First-principles data

A substitutional Os impurity at the Zn site (Os_Zn) in ZnO (zinc oxide) (charge +1, spin 3/2, about Cs symmetry, nucleus: O with 3 Zn at 1.95 to 1.97 Å and 1 Os at 2.25 Å, 2.25 Å from the atom with the most spin) was studied in PBEsol on HSE06 geometries (remark: the ground state is unsure), where its isotropic ¹⁷O hyperfine coupling a equals -41.6 MHz, its axial ¹⁷O hyperfine coupling b (A∥ = a + 2b) equals -4.45 MHz, its quadrupole coupling eQVzz/h of ¹⁷O equals 1.85 MHz and its net spin on the atom (in its Voronoi cell) equals 0.172 electrons.
The reaction Al(OiPr)3* → Al vacancy + Al(OiPr)3(g) at a top Al atom (originally bonded to 3 F and 3 O) on surface-fluorinated α-Al2O3(0001), 10.2 F nm⁻² (in a rebuilt form of the surface, 1.37 nm² cell) was studied in r2SCAN+rVV10 (remark: not checked against measurements; the surface has many rebuilt forms, and lower ones may exist), where its desorption energy of the etch product equals 7.35 eV.
Within RPBE on r2SCAN geometries, a substitutional vanadium impurity at the Ta site in tetragonal TiTaN2 (titanium tantalum nitride) [I41/amd] (an ordered alloy) (remark: not checked against measurements) is found to have a solution energy (against bulk V and bulk Ta) of -0.12 eV.
Within PBEsol, cubic intermetallic NiAl [Pm-3m] (under a constant hydrostatic tension of 2 GPa, in shear on (110) along [001], other stresses relaxed, stress and strain counted from the hydrostatic state) (remark: not checked against measurements; in r2SCAN an instability sets in before the peak) is found to have an ideal shear strength (first peak of the true stress) of 16.2 GPa and an engineering shear strain at the peak stress of 24.5 %.